Within r2SCAN+rVV10, C4H14Cl4HgN2 (No. 14) is found to have a mean on site force constant (N) of 966 N/m, a mean on site force constant (H) of 241 N/m, a mean on site force constant (Hg) of 98 N/m, a mean on site force constant (C) of 824 N/m and a mean on site force constant (Cl) of 47 N/m.
BaBi2O6 (No. 162) was studied in DFT-r2SCAN, where its vibrational free energy (50 K) equals 56 meV/atom, its vibrational free energy (100 K) equals 53 meV/atom, its vibrational free energy (200 K) equals 39 meV/atom, its vibrational free energy (298 K) equals 17 meV/atom, its vibrational free energy (600 K) equals -87 meV/atom and its vibrational free energy (1000 K) equals -282 meV/atom.
Within r2SCAN+rVV10, CaLa2Se4 (No. 122) (T/K = 600) is found to have a lattice thermal conductivity of 0.86 W/(m K), an isotopically pure lattice thermal conductivity of 0.87 W/(m K), a lattice thermal conductivity in 100 nm grains of 0.80 W/(m K), a lattice thermal diffusivity of 0.55 mm²/s, an isochoric heat capacity of 1.57 MJ/(m³ K) and a heat capacity weighted anharmonic linewidth percent of frequency of 4.1.
Ba2MgS5Sn (No. 36) was studied in r2SCAN+rVV10, where its highest phonon frequency equals 385 cm-1, its mean phonon frequency equals 178 cm-1, its Debye temperature of the mean phonon frequency equals 341 K, its widest phonon gap equals 10 cm-1, its zero point energy equals 33.1 meV/atom and its isochoric specific heat at 298 K equals 0.360 J/(g K).
AuCl4Cs (No. 15) was studied in DFT-HSE06, where its electronic permittivity equals 3.21, its refractive index equals 1.79, its birefringence equals 0.225, its reflectance below the gap equals 0.080 and its electronic polarisability equals 18.3 Å³ per formula unit.
Ba2O6PtZr (No. 225) was studied in DFT-r2SCAN, where its highest polar longitudinal frequency equals 719 cm-1.
BiMg3Sb (No. 156) was studied in r2SCAN+rVV10, where its rms displacement along one axis at 0 K (Mg) equals 0.067 Å, its rms displacement along one axis at 0 K (Bi) equals 0.039 Å and its rms displacement along one axis at 0 K (Sb) equals 0.043 Å.
Within r2SCAN+rVV10, Ba2S3 (No. 109) is found to have a percent change of axes for 1 percent of volume (a) of 0.44 and a percent change of axes for 1 percent of volume (c) of 0.11.